{"compound": "α-cristobalite SiO₂(101) with 4.9 Q3 silanols (single Si-OH) per nm²", "system": "reaction O-SiH2(NHtBu)* + H2O + H2O → O-SiH2(OH)* + tBuNH2 + H2O (co-reactant's ligand exchange; following O-H* + SiH2(NHtBu)2 → O-SiH2(NHtBu)* + tBuNH2; the grafted Si is bonded to one O of the surface), 1.63 nm² surface cell", "method": "transition-state theory on r2SCAN+rVV10", "remark": "this method missed its lab check on barriers; a higher saddle may lie on the way; a lower path may exist; the products lie above the transition state", "log10 k_ads→TS (k in s⁻¹) at 100 °C": 0.1, "log10 k_ads→TS (k in s⁻¹) at 200 °C": 2.4, "log10 k_ads→TS (k in s⁻¹) at 300 °C": 4.0, "log10 k_ads→TS (k in s⁻¹) at 400 °C": 5.0}
{"compound": "(111) surface of iridium with 25% of its fcc hollows occupied by oxygen in a 2×2 superstructure", "system": "C atom (bonded to O and Mo; one of 4 alike) of intact adsorbed Mo(CO)6, adsorbed at an areal density of 0.98/nm²", "method": "r2SCAN on r2SCAN+rVV10 geometries", "remark": "partly dissociated, with a bond stretched by over 18%; at best metastable, as a reacted form is lower; a bond of the surface opens", "ground-state q_Bader(C) [e]": 0.91, "Bader charge on C in the core-hole state, including the charge of the hole [e]": 0.28, "Bader electrons gained by the adsorbate upon core-hole creation (overestimates the charge transfer)": 0.92, "range of initial-state C 1s core-level shifts among like atoms (max − min) [eV]": 0.28}
{"compound": "amorphous InGaZnO₄ surface with 6.9 OH nm⁻²", "system": "etch step *In + *OH + HBr(g) → *In-Br + H2O(g) (HBr turning OH into H2O, with its Br going to In), 1.16 nm² surface cell", "method": "HSE06-D3(BJ)//r2SCAN+rVV10", "remark": "not checked against measurements; one patch of a glass that a learned potential made; the surface is metastable, as it has a lower form", "initial-state adsorption energy E_ads (negative values indicate binding) [eV]": -0.50, "reaction energy ΔE = E(separated products) − E(separated reactants) [eV]": -1.42, "E(adsorbed products) − E(separated reactants) [eV]": -1.78, "energy of the desorbed gaseous product relative to its adsorbed state [eV]": 0.36}
{"compound": "wurtzite-type GaN doped with beryllium on 8.33% of the cation sites and oxygen on 8.33% of the anion sites", "system": "0 GPa, Ga₄₄Be₄N₄₄O₄ quasirandom supercell, single configuration", "method": "r2SCAN+rVV10", "remark": "not checked against measurements", "piezoelectrically stiffened longitudinal sound velocity along the c axis [km s⁻¹]": 8.22}
{"compound": "vitreous Si₄O₅N₂", "system": "one CO molecule, transition state at the bottleneck of one cell, in a ring of 8 Si, 3 N and 5 O atoms, centered 1.92 Å from the nearest atom of the unperturbed glass, shortest contact C–O 2.34 Å", "method": "r2SCAN+rVV10", "remark": "a learned potential made the glass; for the intact gas, which may also react with the glass", "atoms-in-molecules (AIM) net molecular charge [e]": -0.04, "molecular bond distance d_mol [Å]": 1.139, "Δr_max of the host atoms [Å]": 0.59, "strain energy of the glass network [eV]": 0.47}
{"compound": "Hf(NEtMe)4 adsorbed on amorphous Al2O3 with 7.2 OH per nm²", "system": "coverage 0.45 per nm², reacted: HfC12H33N4 (with H from the surface, on O)", "method": "r2SCAN+rVV10", "remark": "not checked against measurements; one small patch, and a learned potential made the glass; the surface is metastable, as it has a lower form; other products may be lower", "energy of reactive adsorption from the gas phase, negative for exothermic adsorption [eV]": -2.56}
{"compound": "amorphous In-Ga-Zn oxide (In:Ga:Zn = 2:1:1)", "system": "O atom (bonded to 2 Ga and 1 Zn; 2.68 Å from the defect) at interstitial H (charge +1; as a hydroxyl; nearest metals Ga at 2.4 Å, In at 2.5 Å, Zn at 2.6 Å, In at 2.6 Å and Zn at 3.0 Å)", "method": "HSE06 on r2SCAN geometries", "remark": "such values missed their lab check; a learned potential made the glass; the sign means little, as η is near 1", "nuclear quadrupole coupling constant C_Q of ¹⁷O [MHz]": -4.89}
{"compound": "amorphous HfO₂ surface at a coverage of 6.7 OH per nm²", "system": "surface O atom (bonded to H and Hf, and to Hf of the adsorbate; level with the adsorbate-free surface's top heavy atom; one of 2 alike) beside reacted Hf(NMe2)4 (turned into C8H25HfN4 (with H from the slab, on Hf and O)), adsorbed at an areal density of 0.84/nm²", "method": "r2SCAN+rVV10", "remark": "one small patch, and a learned potential made the glass; other products may be lower", "bond length d(O-H) [Å]": 0.97, "bond length d(O-Hf) [Å]": 2.16, "r(O_surf–Hf_ads) [Å]": 2.17}
{"compound": "O on Se's site in free-standing monolayer 1T-PtSe2", "method": "r2SCAN+rVV10", "q at E_F = E_VBM + E_g/2 [e]": 0.00}
{"compound": "an isolated pair of neutral Mn and Y atoms", "system": "lowest electronic state found, relative to the separate atoms", "method": "scalar-relativistic PBE0", "remark": "not checked against measurements", "pair interaction energy at an interatomic distance of 0.6 Å [eV]": 904.7, "pair interaction energy at an interatomic distance of 0.7 Å [eV]": 527.5, "pair interaction energy at an interatomic distance of 0.8 Å [eV]": 300.0, "pair interaction energy at an interatomic distance of 0.9 Å [eV]": 173.5, "pair interaction energy at an interatomic distance of 1 Å [eV]": 103.0, "pair interaction energy at an interatomic distance of 1.1 Å [eV]": 62.30}
{"compound": "RuAl(110) / TaN(0001) (WC type, Ta-terminated) coincidence interface containing interstitial N", "system": "interfacial solute density of one atom per 1.51 nm², 6:10 surface cells in coincidence at 24.7°, TaN side strained by 1.6% and -0.5%", "method": "PBEsol", "remark": "not checked against measurements; an idealized interface, with no sites tried inside the TaN", "segregation energy at the most stable site, relative to an interstitial site in bulk RuAl (negative = favourable) [eV]": -1.63}
{"compound": "cleavage of adsorbed cyclo[CH(SiH₂)CHCHCHCH] into adsorbed cyclopentadienyl and adsorbed SiH₂ on the Si-terminated NbSi₂(101̄2) surface", "method": "harmonic transition-state theory on RPBE//rev-vdW-DF2", "log10(k_1/s⁻¹), forward step, T = 200 °C": 5.3, "log10(k_1/s⁻¹), forward step, T = 300 °C": 6.9, "log10(k_1/s⁻¹), forward step, T = 400 °C": 8.0, "log10 of the backward rate constant in site⁻¹ s⁻¹ at 300 °C and unit coverages": 4.7}
{"compound": "zincblende silicon carbide", "system": "Vac_Si, total magnetization (μB): 0 for q = 0, 1 for q = -1, metastable minimum for q = -1", "method": "DD-r2SCAN", "remark": "the spin is unsure; may be a broken-symmetry spin state; such barriers missed their lab check, and real ones can be far lower", "classical barrier to electron trapping by the defect in charge state 0, from configuration-coordinate curves [eV]": 0.27, "ΔE_b for e⁻ capture (Marcus), initial charge state 0 [eV]": 0.27, "Marcus barrier for hole capture in charge state -1 [eV]": 2.28}
{"compound": "the reaction H2* → 2 H* on Mo(110) precovered with 10.7 O per nm²", "system": "1.12 nm² cell", "method": "rev-vdW-DF2", "remark": "this method missed its lab check on clean surfaces' barriers; the layer has a lower arrangement that the search missed", "activation barrier relative to the adsorbed reactant [eV]": 0.18, "E_TS relative to the gas-phase reactant [eV]": -0.08, "E_TS(covered) − E_TS(clean), both relative to the gas phase [eV]": 0.25}
{"compound": "gas-phase reaction RuF3 + SiH4 → RuHF2 + SiH3F", "method": "ωB97M(2)//PBE0-D3(BJ)", "remark": "not checked against measurements; the reactants first form a complex; oxidative addition wasn't searched", "ΔH‡ (298 K), one step, relative to separated reactants [kJ mol⁻¹]": -33.4}
{"compound": "glassy phosphosilicate network of composition Si₃₂P₄O₇₄ with 0.125 P atoms per Si", "system": "reaction Si-O + HF → Si-F + H-O of one molecule with one Si-O bond, for one representative 1.62 Å Si–O bond, attacked Si coordinated by 4 O, leaving O by 2 Si, Si–O–Si angle 148°", "method": "transition-state theory on r2SCAN+rVV10", "remark": "not checked against measurements; the glass is a bond-switching model; may be several orders of magnitude too high; no tunnelling or back reaction", "lg k at 25 °C (rate constant k in s⁻¹, reactant molecule already beside the bond)": -10.4, "common logarithm of the rate per bond in s⁻¹ at sorption equilibrium with 1 bar of gas at 25 °C": -12.6}
{"compound": "reaction Ru(chd)(CO)3* → Ru(CO)3* + chd* on Ru(0001) precovered with 10.1 H per nm²", "system": "1.59 nm² cell, chd: 1,3-cyclohexadiene", "method": "r2SCAN+rVV10//rev-vdW-DF2", "remark": "the same calculation in rev-vdW-DF2 missed its lab check on clean surfaces' barriers; the barrier may be too high, as the path starts above the reactants' lowest state; the search may have missed a lower arrangement of the layer; only an estimate, as no saddle converged; the clean surface's value is doubtful", "E_TS(covered) − E_TS(clean), both relative to the gas phase [eV]": 0.74}
{"compound": "H_i at the Σ3 (112)[11̄0] STGB in CsCl-type RuAl", "system": "solute coverage 1.15 atoms/nm²", "method": "r²SCAN", "min. H-Ru interatomic distance, d_min [Å]": 1.80, "min. H-Al interatomic distance, d_min [Å]": 2.03, "hydrogen solute charge by Bader partitioning [e]": -0.45, "GB expansion along the plane normal, referenced to the clean GB [Å]": 0.02}
{"compound": "Au adatom defect in free-standing monolayer GaTe", "method": "HSE06", "remark": "the same atoms are lower as another defect; such sites, shapes and spins missed their lab check", "total spin magnetization for charge state +1 [μ_B]": 0.0, "minimum Au–Ga distance for defect charge +1 [Å]": 2.50, "perpendicular height of the Au atom above the sheet's outermost atomic plane for q = +1 [Å]": 0.54, "atomic charge of Au by Bader partitioning, total charge +1 [e]": -0.28, "total spin magnetization for charge state 0 [μ_B]": 1, "minimum Au–Ga distance for defect charge 0 [Å]": 2.56}
{"compound": "aqueous-phase ligand substitution step [Zn(NH₃)(H₂O)₅]²⁺ + NH₃ ⇄ [Zn(NH₃)₂(H₂O)₄]²⁺ + H₂O", "method": "ωB97M-V/SMD//B3LYP-D4 with no outer waters", "remark": "this method missed its lab check; the method's mean absolute error on like measurements is 8.1 log units", "log10 K_assoc at T = 25 °C": 4.0, "ΔG°_rxn(25 °C) [kJ mol⁻¹]": -23.1}
{"compound": "electron-attachment-induced AsH₃ loss from gas-phase HfCl₄(AsH₃) giving HfCl₄⁻", "method": "r2SCAN-D4//ωB97X-D3(BJ)", "remark": "not checked against measurements", "minimum energy thermochemically required for the reaction at 0 K [eV]": -0.87}
{"compound": "vapor-phase HCl addition to MoOCl₃ producing Mo(OH)Cl₄", "method": "ωB97X-D3(BJ)", "Mo Hirshfeld charge (product) [e]": 0.74}
{"compound": "Cu", "space_group": "Fm-3m", "system": "Ag on Cu's site next to a vacancy of Cu, in the lowest form on its migration path", "method": "r²SCAN", "remark": "the same calculation in PBEsol missed its lab check", "Ω_rel [Å³]": 2.1}
{"compound": "trisilylamine adsorbed on Si(100)-(2×1), with one OH and one H on each dimer, and every OH on the same side of the row", "system": "non-dissociative adsorption, θ = 0.85 nm⁻²", "method": "r2SCAN+rVV10", "closest H···N hydrogen-bonding contact, surface O-H as donor [Å]": 1.98, "largest change in silicon-nitrogen bond length on adsorption [Å]": 0.020}
{"compound": "Ga-doped tetragonal (P42/nmc) Hf₀.₅Zr₀.₅O₂ with Ga on 12.5% of cation sites and compensating vacancies on 3.12% of O sites", "system": "0 GPa, Hf₁₄Zr₁₄Ga₄O₆₂ quasirandom supercell, single configuration", "method": "r2SCAN+rVV10", "remark": "the tetragonal cell is distorted, and is tetragonal only on average", "CN_eff(Ga)": 4.3, "mean bond length around Ga [Å]": 1.905, "CN_eff(Hf)": 6.5, "mean bond length around Hf [Å]": 2.125, "CN_eff(Zr)": 6.8, "mean bond length around Zr [Å]": 2.151}
{"compound": "gas-phase ligand exchange Cu(dmap)2 + BH3 → CuH(dmap) + BH2OCH(CH2N(CH3)2)(CH3)", "system": "dmap: 1-dimethylamino-2-propoxide", "method": "ωB97M-V//ωB97X-D3(BJ)", "remark": "not checked against measurements", "transition-state enthalpy at 298 K (relative to the separated reactants, doublet path, step 1 of 2) [kJ/mol]": -138.3}
{"compound": "HfPtAl", "space_group": "P-62m", "system": "r2SCAN structure", "method": "HSE06 + Boltzmann transport with a constant mean free path", "remark": "the same calculation in r2SCAN missed its lab check; so anisotropic that a polycrystal's value can lie far from the mean", "ordinary Hall coefficient R_0 at 295 K in a weak field parallel to a (negative for electron-like carriers) [×10⁻¹⁰ m³/C]": 5.24, "low-field ordinary R_H (295 K, H ∥ c) [×10⁻¹⁰ m³/C]": 6.22, "ordinary R_H at 295 K (low-field limit, directional average, negative if electron-like) [×10⁻¹⁰ m³/C]": 5.57}
{"compound": "gas-phase dissociative ionization e⁻ + SnF4(SMe2) → SnF3(SMe2)⁺ + F + 2 e⁻", "method": "PBE0-D3(BJ)//ωB97X-D3(BJ)", "remark": "not checked against measurements", "minimum energy thermochemically required for the reaction at 0 K [eV]": 11.91}
{"compound": "Rh_2 cluster on the clean ZrN(100) surface", "system": "most stable horizontal arrangement", "method": "r2SCAN+rVV10", "min. d(Rh–Rh), intracluster [Å]": 2.74, "distance to the nearest surface N atom [Å]": 1.97, "total Bader charge of the cluster [e]": -1.33, "sum of the Hirshfeld spin moments of the cluster atoms [μ_B]": 0.6, "metal–support adhesion energy of the whole cluster, with the free cluster held in its adsorbed shape (positive if bound) [eV]": 7.92}
{"compound": "the gas-phase oxidative addition Ni(CO)3 + H2 → NiH2(CO)3", "method": "ωB97M-V//ωB97X-D3(BJ)", "remark": "this method missed its lab check on transition metals' reaction enthalpies; a species has a lower, rearranged form; the path may end in a higher isomer of the product", "heat of reaction ΔH at 298 K [kJ mol⁻¹]": 57.7, "Gibbs free energy of the products relative to the reactants at 100 °C and 1 bar [kJ mol⁻¹]": 104.3, "Gibbs free energy of the products relative to the reactants at 200 °C and 1 bar [kJ mol⁻¹]": 117.0, "Gibbs free energy of the products relative to the reactants at 300 °C and 1 bar [kJ mol⁻¹]": 129.7, "Gibbs free energy of the products relative to the reactants at 400 °C and 1 bar [kJ mol⁻¹]": 142.5}
{"compound": "HNEtMe adsorbed on bare W(110)", "system": "coverage 0.88 per nm², intact", "method": "r2SCAN+rVV10", "remark": "this method missed its lab check", "adsorption energy E_ads (negative = exothermic) [eV]": -1.57}
{"compound": "gaseous MnMe(CO)4⁻", "system": "anion of: tetracarbonyl(methyl)manganese", "method": "ωB97M-V//ωB97X-D3(BJ)", "spin multiplicity of the ground state": 2}